DFT results

Compound & Theory & Remark & Migration barrier of the Cr interstitial or interstitialcy (along [001]) [eV] & Migration barrier of the Cr interstitial or interstitialcy (along [1-30]) [eV] \\
\hline
Cr migration along the Σ5 (310)[001] symmetric tilt grain boundary in fcc Au & RPBE & the same calculation in r2SCAN missed its lab check; may depend on the cell's width; metastable, as the host can rebuild around the defect & 0.41 & 0.47 \\